Simulation summary

formula	space group	method	calculated least direct gap [eV]	energy above competing phases [meV/atom]
InHf2NbO8	P2	r2SCANh	4.79	28